Calculated properties

compound & system & theory & remark & Ru 3d5/2 binding energy shift relative to the substrate peak [eV] \\
\hline
clean RuAl(110) & surface Ru atom (bonded to 6 Al and 4 Ru, and to C of the adsorbate; 0.1 Å above the adsorbate-free surface's top heavy atom; one of 2 alike) beside reacted tricarbonyl(2,3-dimethylbutadiene)ruthenium (split into C8H10O2Ru (on Al and Ru) and CO (on Ru)), coverage 1.00 × 10¹⁴ cm⁻² & RPBE ΔSCF on r2SCAN+rVV10 geometries & its lab check passed, but had no case like this; other products may be lower & 0.02 \\